{"formula": "transfer of one O atom from adsorbed CH3C(O)2CHC(CH3)O to the Ru(10-11) surface to leave adsorbed acetylacetonate", "case": "acac: acetylacetonate", "xc": "r2SCAN+rVV10//rev-vdW-DF2", "remark": "not checked against measurements", "reaction energy (each species adsorbed separately) [eV]": -1.06}
{"formula": "polar o-ZrO2 co-doped with cation-site Y (3.12%) and anion-site F (1.56%)", "case": "fully relaxed, one Zr31YO63F SQS, uniform shift-across (SA) switching path through Pbcm, O passing through the cation planes", "xc": "r2SCAN", "remark": "not checked against measurements", "switching barrier [meV per formula unit]": 140.3, "energy of the reversed state relative to the start, with the dopants left in place [meV per formula unit]": 0.0, "spontaneous polarization (half the charge switched along c) [μC/cm²]": 66.9}